{"formula": "B₇N₄P₃", "sg": "Imm2, No. 44", "case": "substitutional Si impurity at the B site (site 5 of 7), with 7.14% silicon", "xc": "r2SCAN+rVV10", "theoretical largest E_g near the Fermi energy [eV]": 0.534, "theoretical energy gap between occupied and unoccupied states [eV]": 0.000}